Simulation summary

With r²SCAN, we obtain for an O atom (bonded to 4 Zn; 3.93 Å from the defect) at interstitial H (charge -1; as H on metal; nearest metals Ga at 1.6 Å, Zn at 1.7 Å, Zn at 2.8 Å, Ga at 3.1 Å and Zn at 3.4 Å) in a-GaZnO (Ga:Zn = 1:2) (remark: such values missed their lab check; a learned potential made the glass; usually not the lowest form at this charge; includes a lasting rearrangement of the glass) a ¹⁷O QCC (C_Q) of -1.42 MHz and an electric field gradient asymmetry parameter of 0.61.
With r²SCAN, we obtain for an O atom (bonded to 3 In and 1 Zn; 3.01 Å from the defect) at interstitial H (charge -1; as a hydroxyl; nearest metals In at 2.2 Å, In at 2.5 Å, Zn at 2.5 Å, In at 2.9 Å and Zn at 3.2 Å) in a-InZnO (In:Zn = 2:1) (remark: such values missed their lab check; a learned potential made the glass; it may ionize in a larger cell; metals trap two of the electrons, and in HSE06 such forms are almost never as stable as charge +1) a ¹⁷O QCC (C_Q) of 1.78 MHz and an electric field gradient asymmetry parameter of 0.29.
Calculations on an O atom (bonded to 1 In and 2 Ga at 1.81 to 2.22 Å) in amorphous In-Ga oxide (In:Ga = 1:5) (defect-free, quenched sample 6) with r²SCAN (remark: such values missed their lab check; a learned potential made the glass) yield a ¹⁷O QCC (C_Q) of 5.20 MHz and an electric field gradient asymmetry parameter of 0.47.
With r²SCAN, we obtain for an O atom (bonded to 2 In and 1 Ga; 2.75 Å from the defect) at an O vacancy with one H 3.6 Å away (charge -1; as H on metal; the missing O was bonded to 3 In; the metals nearest to the vacant site are Ga at 1.7 Å, In at 1.7 Å, In at 2.3 Å, In at 3.1 Å and In at 3.1 Å) in amorphous indium gallium zinc oxide with an atomic ratio of In:Ga:Zn = 3:1:1 (remark: such values missed their lab check; a learned potential made the glass; it may ionize in a larger cell; metals trap two of the electrons, and in HSE06 such forms are almost never as stable as charge +1) a ¹⁷O QCC (C_Q) of 5.04 MHz and an electric field gradient asymmetry parameter of 0.08.